{"formula": "CuAu-ordered GaAs0.5P0.5", "sg": "P-4m2, #115", "xc": "PET-OMAD-S (machine-learned potential)", "ΔH_mix relative to GaP (F-43m) and GaAs (F-43m) [meV per atom]": 6.130}